ScGa₄N₅ in I4̄m2, #119
functional: PBEsol
orientationally averaged effective hole mass (harmonic average): 0.732 m_e
shear modulus (VRH average): 74.48 GPa
E_VRH: 195.9 GPa
elastic constant C11: 327.7 GPa
elastic constant C12: 60.87 GPa

YH₂S₂Cl in P2₁/m, #11
functional: r2SCAN
remark: doubtful
orientationally averaged effective hole mass (harmonic average): 0.946 m_e

LiTiRhSi in F4̄3m, #216
functional: PBEsol
remark: doubtful
orientationally averaged effective hole mass (harmonic average): 1.107 m_e

Mg₃HgO₄ in P6̄m2, #187
functional: r2SCAN
remark: doubtful: the gap is so narrow that the bands may be inverted
orientationally averaged effective hole mass (harmonic average): 0.308 m_e

CuIn4AlSe8 in P-42m
functional: LDA
remark: doubtful: the gap is so narrow that the bands may be inverted
orientationally averaged effective hole mass (harmonic average): 0.182 m_e

In₂Al₄AsPSb₄ in Cm, #8
functional: LAK
remark: doubtful: the gap is so narrow that the bands may be inverted
orientationally averaged effective hole mass (harmonic average): 0.181 m_e

Hg₂AgAlS₄ in I4̄2m, #121
functional: LDA
orientationally averaged effective hole mass (harmonic average): 1.437 m_e

Y4GaN5 in Immm
functional: optB88-vdW
orientationally averaged effective hole mass (harmonic average): 0.437 m_e

Rb₂Sb₂STe₃ in P1, #1
functional: PBEsol
orientationally averaged effective hole mass (harmonic average): 1.601 m_e
shear modulus (VRH average): 5.36 GPa
E_VRH: 14.03 GPa
Poisson's ratio ν_H in the Hill approximation: 0.308
speed of sound (longitudinal, polycrystalline): 2.081 km/s
transverse wave speed c_T in a polycrystalline solid: 1.096 km/s

Ag₂BiGaO₄ in P3̄m1, #164
functional: r2SCAN
orientationally averaged effective hole mass (harmonic average): 1.767 m_e

CsLiMgS2 in I-4m2
functional: LDA
orientationally averaged effective hole mass (harmonic average): 1.531 m_e

AuPS₂ in Pm, #6
functional: r2SCAN+D4
orientationally averaged effective hole mass (harmonic average): 0.826 m_e

NaAlSnS4 in I-4
functional: PBEsol
remark: doubtful
orientationally averaged effective hole mass (harmonic average): 1.833 m_e

Ba₂Cu₂Cd₂S₅ in C2/m, #12
functional: PBEsol
orientationally averaged effective hole mass (harmonic average): 0.615 m_e
shear modulus (VRH average): 23.92 GPa
E_VRH: 61.50 GPa
Poisson's ratio ν_H in the Hill approximation: 0.285
speed of sound (longitudinal, polycrystalline): 3.850 km/s

Ag₂ZnSiSe₄ in Pmn2₁, #31
functional: LDA
orientationally averaged effective hole mass (harmonic average): 0.515 m_e

Pb₂TiHfO₆ in P4mm, #99
functional: PBEsol+U
orientationally averaged effective hole mass (harmonic average): 0.518 m_e